Crystal; Symmetry; Case; Functional; Remark; Charge-state -2 formation energy (E_F at the VB maximum) [eV]
Ca5 Ga2 Sb6; Pbam; Vac_Ca defect, Wyckoff position 4g (0.09, 0.25, 0), chemical potential limit giving the lowest defect formation energy; r2SCAN+rVV10 with HSE06 band edges; further charges may be stable; 1.41